DFT results

r²SCAN+rVV10 run on antipolar o-HfO2 (001) film (Pbca, freestanding, 2 cation layers thick), indices in the a, b, c = 10.0, 5.2, 5.0 Å setting, adsorbate-free (remark: not checked against measurements; the film left that phase as it relaxed, and what it became depends on the search) finished: distance between cation planes 1 and 2, counting inward from the surface (average of top and bottom faces) = 2.754 Å
r²SCAN+rVV10 run on substrate-free Hf0.5Zr0.5O2 film 6 cation layers thick, cut parallel to the (110) plane of the tetragonal P42/nmc crystal, 2 HF adsorbed on each side of the slab per 26 Å² cell, Hf and Zr on alternating planes, indexed to a 3.6 × 3.6 × 5.2 Å bulk cell (remark: not checked against measurements; it may have no barrier to the lower form; only metastable) finished: distance between cation planes 1 and 2, counting inward from the surface (average of top and bottom faces) = 2.538 Å, distance between cation planes 2 and 3, counting inward from the surface (average of top and bottom faces) = 2.526 Å, distance between cation planes 3 and 4, counting inward from the surface (average of top and bottom faces) = 2.534 Å
r²SCAN+rVV10 run on isolated slab with 8 metal-atom layers built from bulk P21/c ZrO2 in the (110) orientation, F substituted for O at 2 F per O, 3 O replaced per 39 Å² on each face (remark: not checked against measurements) finished: distance between cation planes 1 and 2, counting inward from the surface (average of top and bottom faces) = 1.607 Å, distance between cation planes 2 and 3, counting inward from the surface (average of top and bottom faces) = 2.117 Å, distance between cation planes 3 and 4, counting inward from the surface (average of top and bottom faces) = 1.529 Å, distance between cation planes 4 and 5, counting inward from the surface (average of top and bottom faces) = 2.117 Å
r²SCAN+rVV10 run on unsupported (010) thin film of β-phase (C2/m) Ga2O3 with a thickness of 10 cation layers, indices in the a, b, c = 12.2, 3.0, 5.8 Å setting, adsorbate-free (remark: not checked against measurements) finished: distance between cation planes 1 and 2, counting inward from the surface (average of top and bottom faces) = 1.739 Å, distance between cation planes 2 and 3, counting inward from the surface (average of top and bottom faces) = 1.472 Å, distance between cation planes 3 and 4, counting inward from the surface (average of top and bottom faces) = 1.553 Å, distance between cation planes 4 and 5, counting inward from the surface (average of top and bottom faces) = 1.501 Å, distance between cation planes 5 and 6, counting inward from the surface (average of top and bottom faces) = 1.536 Å
r²SCAN+rVV10 run on freestanding (0001)-oriented α-Al2O3 (corundum structure, R-3c) film 8 cation layers thick, hkl in the 4.8 × 4.8 × 13.0 Å cell setting, 1 HF/20 Å² adsorbed on each face (remark: not checked against measurements) finished: distance between cation planes 1 and 2, counting inward from the surface (average of top and bottom faces) = 1.986 Å, distance between cation planes 2 and 3, counting inward from the surface (average of top and bottom faces) = 2.212 Å, distance between cation planes 3 and 4, counting inward from the surface (average of top and bottom faces) = 2.157 Å, distance between cation planes 4 and 5, counting inward from the surface (average of top and bottom faces) = 2.156 Å
r²SCAN+rVV10 run on a free-standing (101) film of 6 cation layers cut from rutile (P42/mnm) SnO2, in-plane lattice relaxed, with areas as cut, bare (remark: not checked against measurements) finished: distance between cation planes 1 and 2, counting inward from the surface (average of top and bottom faces) = 2.638 Å, distance between cation planes 2 and 3, counting inward from the surface (average of top and bottom faces) = 2.696 Å, distance between cation planes 3 and 4, counting inward from the surface (average of top and bottom faces) = 2.676 Å
r²SCAN+rVV10 run on substrate-free film of 3 cation layers cut parallel to (0001) from a wurtzite-type GaN crystal (P63mc), 2 by 2 cell, the positive face taking up 3 F⁻ and the negative face the same number of H⁺ for every 35 Å² (remark: not checked against measurements) finished: d_1,2 (cation layers numbered from the P+ surface) = 2.591 Å, d_2,3 (cation layers numbered from the P+ surface) = 2.599 Å
r²SCAN+rVV10 run on free-standing (110)-cut membrane of rutile-structured GeO2 (P42/mnm) comprising 6 cationic layers, adsorbate-free (remark: not checked against measurements) finished: distance between cation planes 1 and 2, counting inward from the surface (average of top and bottom faces) = 3.139 Å, distance between cation planes 2 and 3, counting inward from the surface (average of top and bottom faces) = 3.124 Å, distance between cation planes 3 and 4, counting inward from the surface (average of top and bottom faces) = 3.109 Å